[WC] SnSiGe2 (No. 115) (remark: doubtful: it includes the strain energy of another functional's geometry): energy of mixing ΔE_mix (reference states: SiGe and SnGe, both in space group F-43m) = 42.65 meV atom⁻¹
[GFN1-xTB (tight binding)] Sn3SiGe4 (No. 215): energy of mixing ΔE_mix (reference states: SiGe and SnGe, both in space group F-43m) = -22.77 meV atom⁻¹
[PBEsol] SnSi3Ge4 (P-43m): energy of mixing ΔE_mix (reference states: SiGe and SnGe, both in space group F-43m) = 36.57 meV atom⁻¹